Calculated properties

[r2SCAN molecular dynamics] bare W(110), one impact of a neutral 25 eV Ar atom, incident along the normal, aimed at a point 0.1 Å from the highest W atom, on a line that passes 0.10 Å from W at the top and 1.48 Å from W 2.1 Å below the top, slab at 0 K, depths below the host's highest atom, negative above it (remark: one trajectory, not a mean): projectile kinetic energy at 39.4 fs = 11.06 eV, projectile kinetic energy at 48 fs = 12.40 eV, projectile kinetic energy at 56.4 fs = 12.66 eV, projectile kinetic energy at 64.7 fs = 12.70 eV